ordered ZnS0.4Se0.4Te0.2 [I-4m2], [001] axis strained by +3%, remaining dimensions unchanged / DFT (LDA) / ΔE vs. the undeformed cell 5.723 meV per atom / σ (uniaxial, tension positive) 2.796 GPa
Eu2TeSe [R-3m] / SevenNet-0 (machine-learned potential) (remark: without LO-TO splitting) / highest phonon wavenumber at q = 0 (without LO–TO splitting) 122 1/cm